{"compound": "NiK2Sr2O2S2", "space_group": "I4/mmm", "system": "constrained to the Sr2K2NiO2Se2 lattice", "method": "r²SCAN", "lowest optical phonon at the zone centre (negative if imaginary) [cm⁻¹]": -67.84}
{"compound": "BiY4P2Se", "space_group": "P2/m", "method": "HSE", "volume [Å³ per atom]": 25.0}
{"compound": "TaNbMo8", "space_group": "Cmmm", "method": "rVV10", "density of states within about 0.4 eV of the Fermi level [states/eV per atom]": 0.528}
{"compound": "Al2GaLa2Ge", "space_group": "P-6m2", "system": "under biaxial strain of +1% in the (0001) plane, other dimensions fixed", "method": "rev-vdW-DF2", "density of states within about 0.2 eV of the Fermi level [states/eV per atom]": 0.420, "energy relative to the unstrained cell [meV/atom]": 2.760, "mean in-plane stress, positive in tension [GPa]": 1.762}
{"compound": "Zn8PdNi3", "space_group": "Pm-3m", "method": "GGA-PBEsol", "bulk modulus [GPa]": 106}
{"compound": "InAg3Mg4", "space_group": "P4/mmm", "method": "r2SCAN+D3(BJ)", "volume [Å³ per atom]": 18.5}
{"compound": "V6WGe", "space_group": "Pm-3", "method": "r²SCAN", "electron-phonon coupling constant λ": 0.475, "electrons' mean free path at 300 K [nm]": 2.252}
{"compound": "AlIn2BAs4", "space_group": "Amm2", "system": "under 4 GPa", "method": "vdW-DF3-opt1", "lowest optical phonon at the zone centre (negative if imaginary) [cm⁻¹]": 37.53}
{"compound": "Pt3NiNb2", "space_group": "C2", "method": "r²SCAN", "formation energy [eV per atom]": -0.64}
{"compound": "Ir4Fe", "space_group": "I4/m", "method": "HSE", "remark": "not the ground state", "volume [Å³ per atom]": 13.8}
{"compound": "Ga2YSr", "space_group": "Amm2", "method": "SCAN+rVV10", "mean Fermi velocity [10⁵ m/s]": 2.947}
{"compound": "NiAl", "space_group": "Pmmn", "method": "PET-OMAD-S (machine-learned potential)", "remark": "without LO-TO splitting", "highest zone-center phonon [cm⁻¹]": 359}
{"compound": "Ga6N3PAs2", "space_group": "P31m", "method": "GGA-PBEsol", "elastic Debye temperature [K]": 388.8}
{"compound": "Hg3Mg3S4Se2", "space_group": "P3m1", "method": "PET-OMAD-S+D3(BJ) (machine-learned potential)", "formation energy [eV per atom]": -0.81}
{"compound": "YLa3Sb4", "space_group": "Cmmm", "method": "GGA-PBEsol", "volume [Å³ per atom]": 32.3}
{"compound": "SnPtS2Te2", "space_group": "P3m1", "method": "DFT-LDA", "remark": "doubtful: it relaxed to a cell whose proportions differ from the given one's by over 8%", "density of states within about 0.2 eV of the Fermi level [states/eV per atom]": 0.384}
{"compound": "Sn2Be2P3Sb", "space_group": "C2", "method": "GGA-PBEsol", "shear modulus (Hill average) [GPa]": 44.80, "Young's modulus (Hill average) [GPa]": 110.8, "Poisson's ratio (Hill average)": 0.237, "longitudinal speed of sound in a polycrystal [km/s]": 5.324, "transverse speed of sound in a polycrystal [km/s]": 3.127}
{"compound": "AlAgTi", "space_group": "P63/mmc", "method": "DFT-LDA", "density of states within about 0.2 eV of the Fermi level [states/eV per atom]": 0.973}
{"compound": "CaMg2P2O8", "space_group": "P-3", "method": "MACE-MPA-0 (machine-learned potential)", "lowest optical phonon at the zone centre (negative if imaginary) [cm⁻¹]": 98.14}
{"compound": "TaNb5C3N3", "space_group": "P3m1", "method": "TPSS", "volume [Å³ per atom]": 10.9}
{"compound": "LuNaP2O6", "space_group": "R3", "method": "r2SCAN+D3(BJ)-ATM", "remark": "without LO-TO splitting", "highest zone-center phonon [cm⁻¹]": 1267}
{"compound": "ZrBiCuS4", "space_group": "Imma", "system": "under 0.5 GPa", "method": "GGA-PBEsol", "volume [Å³ per atom]": 21.4}
{"compound": "Na2InSbI6", "space_group": "R3", "method": "r²SCAN", "formation energy [eV per atom]": -0.97}
{"compound": "AlB2N3", "space_group": "P3m1", "system": "under biaxial strain of -1% in the (11-20) plane", "method": "r²SCAN", "volume [Å³ per atom]": 7.3}
{"compound": "CdMnSe2", "space_group": "R-3m", "method": "MACE-MPA-0 (machine-learned potential)", "remark": "doubtful: it relaxed to a cell whose proportions differ from the given one's by over 8%", "elastic constant C11 [GPa]": 58.14, "elastic constant C12 [GPa]": 17.18, "elastic constant C13 [GPa]": 9.48, "elastic constant C33 [GPa]": 24.42, "elastic constant C44 [GPa]": -1.47}
{"compound": "NiAg2Co3", "space_group": "C2/m", "method": "BEEF-vdW", "volume [Å³ per atom]": 13.6}
{"compound": "CuTi2ZrN", "space_group": "P4/mmm", "method": "r2SCAN+SOC", "volume [Å³ per atom]": 14.6}
{"compound": "ZnSiO3", "space_group": "R3c", "method": "GGA-PBEsol", "elastic constant C13 [GPa]": 123.1, "elastic constant C33 [GPa]": 386.3, "elastic constant C44 [GPa]": 127.5, "Poisson's ratio (Hill average)": 0.255, "longitudinal speed of sound in a polycrystal [km/s]": 8.916, "transverse speed of sound in a polycrystal [km/s]": 5.111}
{"compound": "InAgLaAl", "space_group": "F-43m", "method": "DFT-LDA", "volume [Å³ per atom]": 22.1}
{"compound": "RhV", "space_group": "P2/m", "system": "under biaxial strain of +2% in the (001) plane", "method": "HSE", "remark": "without LO-TO splitting", "highest zone-center phonon [cm⁻¹]": 305}
{"compound": "Pt2Nb", "space_group": "Immm", "system": "sheared by +1.5% between the [100] and [001] axes", "method": "GGA-PBEsol", "lowest optical phonon at the zone centre (negative if imaginary) [cm⁻¹]": 107.3}
{"compound": "TiO", "space_group": "P-62m", "system": "+4.5% biaxial strain in the (0001) plane, other dimensions held", "method": "r²SCAN", "density of states within about 0.2 eV of the Fermi level [states/eV per atom]": 0.138, "energy relative to the unstrained cell [meV/atom]": 64.97, "mean in-plane stress, positive in tension [GPa]": 20.42}